Computed values

When the magnesium molybdenum oxide MgMo<sub>2</sub>O<sub>4</sub> (space group Pnma) is calculated with r2SCAN+U, the density is 6.07 g/cm³ and the energy above competing phases is 101 meV/atom.
When a (010)-oriented surface of scandium rhodium oxide ScRhO<sub>3</sub> (space group P2<sub>1</sub>/c) is calculated with r²SCAN (remark: may be polar), the surface energy is 2.01 J/m².
When a (110)-oriented surface of NiRhAl<sub>2</sub> intermetallic (space group P4/mmm) (treated as non-magnetic) is calculated with r²SCAN, the surface energy is 1.80 J/m².
We ran r2SCAN+rVV10 on the (110) Ag2MgSiTe4 surface (space group I-4, no. 82) and found that its surface energy is 0.52 J/m².